Simulation summary

formula; symmetry; functional; remark; formation energy [eV atom⁻¹]
CdSiN2; P-6m2; r2SCAN+rVV10; -; 0.96
Ce2Co2AlAs; P4mm; PBE; -; -0.56
rhombohedral Au4 Ba1 Bi4 Hf2 Sr1; R3m; PET-OMat-S (machine-learned potential); -; -0.36
trigonal Mg1 O6 Sn3 Zn2; P3m1; r2SCAN+rVV10; -; -1.49
rhombohedral Br3 Cd2 Cl3 Cs2; R-3m; LAK; -; -1.78
NaCuO; P4/mmm; MACE-MPA-0 (machine-learned potential); -; -0.96
Ge2ZrTiO6; Pmm2; MACE-MPA-0 (machine-learned potential); -; -2.33
orthorhombic C4 Cr3 V1; Pmmm; PBEsol; doubtful: it includes the strain energy of another functional's geometry; -0.03
cubic Al4 Ni3 Rh1; Im-3m; PET-OMat-S (machine-learned potential); -; -0.73
orthorhombic Mo1 Nb2 S8 W1; Pmm2; r2SCAN; doubtful: it includes the strain energy of another functional's geometry; -1.08
monoclinic Gd2 Ge2 Re3 Si2; P2_1/c; PBE+U; -; -0.41
Ga3AlPBi3; Cm; AM05; -; -0.01